DFT results

## Li on Ta's site in amorphous Ru50Ta50, mean over sites
PBEsol on r²SCAN geometries results
remark: not checked against measurements; a learned potential made the glass; only 2 sites gave a value; sites were chosen for an easy hop of the host's atom
binding energy of the solute–V_Ta pair at neighbouring sites (positive = bound): -0.04 eV
barrier to jump into a neighbouring Ta vacancy: 0.05 eV

## substitutional Ti on the Ta site in amorphous Ru$_{37}$Ta$_{37}$N$_{26}$, mean over sites
PBEsol on r²SCAN geometries results
remark: not checked against measurements; a learned potential made the glass; only 2 sites gave a value; sites were chosen for an easy hop of the host's atom
binding energy of the solute–V_Ta pair at neighbouring sites (positive = bound): -0.07 eV
barrier to jump into a neighbouring Ta vacancy: 1.13 eV
excess activation energy of vacancy-mediated hopping over Ta's own (hop barrier difference less vacancy binding): -0.36 eV

## substitutional Sn on the Ta site in amorphous Ta$_{50}$Si$_{20}$N$_{30}$, mean over sites
RPBE on r²SCAN geometries results
remark: not checked against measurements; a learned potential made the glass; some hops differ from the host atom's; sites were chosen for an easy hop of the host's atom
binding energy of the solute–V_Ta pair at neighbouring sites (positive = bound): 0.71 eV

## substitutional Zn on the Ta site in amorphous Ta$_{50}$Si$_{20}$N$_{30}$, mean over sites
PBEsol on r²SCAN geometries results
remark: not checked against measurements; a learned potential made the glass; some hops differ from the host atom's; sites were chosen for an easy hop of the host's atom
binding energy of the solute–V_Ta pair at neighbouring sites (positive = bound): 0.15 eV

## substitutional Ir on the Ta site in amorphous Ir$_{45}$Ta$_{55}$, mean over sites
RPBE on r²SCAN geometries results
remark: not checked against measurements; a learned potential made the glass; only 2 sites gave a value; sites were chosen for an easy hop of the host's atom
binding energy of the solute–V_Ta pair at neighbouring sites (positive = bound): -0.78 eV
barrier to jump into a neighbouring Ta vacancy: 0.65 eV

## Mg on Ta's site in amorphous TaN, mean over sites
r2SCAN results
remark: not checked against measurements; a learned potential made the glass; only 2 sites gave a value; sites were chosen for an easy hop of the host's atom
binding energy of the solute–V_Ta pair at neighbouring sites (positive = bound): 0.42 eV
excess activation energy of vacancy-mediated hopping over Ta's own (hop barrier difference less vacancy binding): -2.13 eV

## substitutional Zr on the Ta site in amorphous Ta$_{4}$N$_{5}$, mean over sites
PBEsol on r²SCAN geometries results
remark: not checked against measurements; a learned potential made the glass; sites were chosen for an easy hop of the host's atom
binding energy of the solute–V_Ta pair at neighbouring sites (positive = bound): 0.11 eV
barrier to jump into a neighbouring Ta vacancy: 0.93 eV
excess activation energy of vacancy-mediated hopping over Ta's own (hop barrier difference less vacancy binding): -0.21 eV

## substitutional K on the Ta site in amorphous Ta$_{4}$N$_{5}$, mean over sites
RPBE on r²SCAN geometries results
remark: not checked against measurements; a learned potential made the glass; some hops differ from the host atom's; only 1 site gave a value; sites were chosen for an easy hop of the host's atom
binding energy of the solute–V_Ta pair at neighbouring sites (positive = bound): -0.35 eV
excess activation energy of vacancy-mediated hopping over Ta's own (hop barrier difference less vacancy binding): 1.99 eV

## substitutional Mo on the Ta site in amorphous Ni$_{50}$Ta$_{50}$, mean over sites
r2SCAN results
remark: not checked against measurements; a learned potential made the glass; only 2 sites gave a value; sites were chosen for an easy hop of the host's atom
binding energy of the solute–V_Ta pair at neighbouring sites (positive = bound): -0.50 eV
barrier to jump into a neighbouring Ta vacancy: 0.30 eV

## Cu on Ta's site in amorphous Ta39Al14N47, mean over sites
RPBE on r²SCAN geometries results
remark: not checked against measurements; a learned potential made the glass; some hops differ from the host atom's; sites were chosen for an easy hop of the host's atom
binding energy of the solute–V_Ta pair at neighbouring sites (positive = bound): -0.62 eV
excess activation energy of vacancy-mediated hopping over Ta's own (hop barrier difference less vacancy binding): -0.47 eV

## substitutional Re on the Ta site in amorphous Ta$_{36}$Si$_{14}$N$_{50}$, mean over sites
RPBE on r²SCAN geometries results
remark: not checked against measurements; a learned potential made the glass; only 1 site gave a value; sites were chosen for an easy hop of the host's atom
binding energy of the solute–V_Ta pair at neighbouring sites (positive = bound): -1.06 eV

## Na on Ta's site in amorphous Ta4N5, mean over sites
PBEsol on r²SCAN geometries results
remark: not checked against measurements; a learned potential made the glass; only 1 site gave a value; sites were chosen for an easy hop of the host's atom
binding energy of the solute–V_Ta pair at neighbouring sites (positive = bound): -0.88 eV
barrier to jump into a neighbouring Ta vacancy: 1.02 eV
excess activation energy of vacancy-mediated hopping over Ta's own (hop barrier difference less vacancy binding): 0.50 eV